Computed values

Calculations on OsCaO3 (space group No. 140) (+2.25% uniaxial strain along [110], other dimensions held) with GGA-PBE yield an electronic density of states near the Fermi level (within about 0.2 eV) of 0.540 states/eV per atom, a total energy per atom referenced to zero strain of 3.995 meV atom⁻¹ and a tension-positive uniaxial stress of 5.117 GPa.
Calculations on InSc2BN4 (space group No. 166) with GGA-PBEsol yield a theoretical band gap E_g of 1.17 eV.
Calculations on Ta2NbSi6 (space group C222) with LDA yield a ΔH_f of -0.59 eV per atom.
With GGA-PBE, we obtain for VTi3Hf2N6 (space group No. 8) (remark: doubtful: it includes the strain energy of another functional's geometry) a ΔH_f of -1.82 eV per atom.